{"compound": "orthorhombic In3ZrHf2", "space_group": "Cmmm", "system": "(010) slab, thickness t = 6.6 Å", "method": "optB88-vdW", "calculated Eg [eV]": 0.00}
{"compound": "orthorhombic AlY", "space_group": "Cmcm", "method": "rev-vdW-DF2", "remark": "doubtful: it includes the strain energy of another functional's geometry", "formation enthalpy [eV/atom]": -0.46}
{"compound": "trigonal AgIr2Mg6", "space_group": "P-3m1", "system": "(0001) slab, thickness t = 8.5 Å", "method": "r²SCAN+rVV10", "work function [eV]": 3.36}
{"compound": "Ti4CrCN4", "space_group": "R3m", "system": "neutral C vacancy, 40-atom cell", "method": "HSE06 hybrid DFT", "total spin magnetic moment of the cell [μ_B]": 9.213, "highest spin moment of any atom [μ_B]": 2.535}
{"compound": "orthorhombic Pd4Pt5", "space_group": "Immm", "system": "(010) slab, thickness t = 8.3 Å", "method": "DFT (PBEsol)", "DOS near EF (about ±0.2 eV) [states/eV per atom]": 2.146}
{"compound": "CdZn3S2Se2", "space_group": "Cm", "system": "(010) surface, 9.9 Å film", "method": "DFT (PBEsol)", "surface formation energy [J/m^2]": 0.42}
{"compound": "AsP", "system": "neutral As vacancy in a sheet, 32-atom cell, P-rich", "method": "vdW-DF3-opt2", "remark": "doubtful: it includes the strain energy of another functional's geometry", "ΔEf [eV]": 2.91}
{"compound": "monoclinic RuK2Br6", "space_group": "C2/m", "system": "(110) slab, thickness t = 11.7 Å", "method": "PBEsol+DMFT", "max. long-lived d moment (PM state) [μ_B]": 1.763, "largest instantaneous d-shell magnetic moment [μ_B]": 2.151}
{"compound": "monoclinic RbHS", "space_group": "P2_1/m", "system": "(010) slab, thickness t = 10.1 Å", "method": "PBEsol+D3(BJ)", "CBM depth below vacuum [eV]": 1.46}
{"compound": "monoclinic BiMnSe2I", "space_group": "C2/m", "system": "Si replacing Bi, dopant: Si, 25%", "method": "r²SCAN+rVV10", "remark": "not the ground state", "total spin magnetic moment of the cell [μ_B]": 19, "highest spin moment of any atom [μ_B]": 4.587}
{"compound": "ZrTe", "system": "neutral Zr vacancy in a sheet, periodic cell with 36 atoms", "method": "r²SCAN+D3(BJ)-ATM", "remark": "doubtful", "work function [eV]": 3.85}
{"compound": "tetragonal Zn3Zr2", "space_group": "P4/mbm", "method": "DFT (PBEsol)", "formation enthalpy [eV/atom]": -0.29}